Ba4GeTe2 [Pbam], neutral Te vacancy, Te-rich by r2SCAN+rVV10 => formation energy 4.61 eV
Hf13Mo3N16 [Cmmm], neutral N vacancy, N-rich by r²SCAN => formation energy 1.27 eV
MnO6Ti3 [R-3], neutral oxygen-site vacancy, O-rich conditions by r²SCAN => formation energy 5.80 eV
Na2Ru2O7 [Ima2], neutral O vacancy, O-rich by r²SCAN => formation energy -1.47 eV
BBe2NaO4 [I-42m], neutral oxygen-site vacancy, O-rich conditions by r²SCAN => formation energy 6.43 eV
Al14Ca11O32 [C2], neutral oxygen-site vacancy, O-rich conditions by r²SCAN => formation energy 5.96 eV
Ca2IrNiO6 [P2_1/c], neutral oxygen-site vacancy, O-rich conditions by r2SCAN+U => formation energy 3.39 eV
Ni11Si12Ta49 [P422], neutral tantalum-site vacancy, Ta-rich conditions by r²SCAN => formation energy 0.66 eV
Bi4Cs5LaTe10 [C2/m], neutral tellurium-site vacancy, Te-rich conditions by r2SCAN+rVV10 => formation energy 2.35 eV
AlCuLa2O6 [Pmna], neutral oxygen-site vacancy, O-rich conditions by r²SCAN => formation energy 1.64 eV
Al3Na3Sb4 [I-43d], neutral aluminum-site vacancy, Al-rich conditions by r2SCAN+rVV10 => formation energy 0.98 eV
Al8Ni2Pd5 [R-3m], neutral nickel-site vacancy, Ni-rich conditions by r²SCAN => formation energy 1.79 eV
AgRb2Se2Te2V [Fdd2], neutral silver-site vacancy, Ag-rich conditions by r2SCAN+rVV10 => formation energy 0.88 eV
CN2Ti8 [C2/m], neutral nitrogen-site vacancy, N-rich conditions by r²SCAN => formation energy 4.42 eV
AsCa4HfS23Sc7Zr4 [P1], neutral sulfur-site vacancy, S-rich conditions by r2SCAN+rVV10 => formation energy 3.94 eV
FeAl(AsO4)2 [C2], neutral O vacancy, O-rich by r2SCAN+U => formation energy 2.89 eV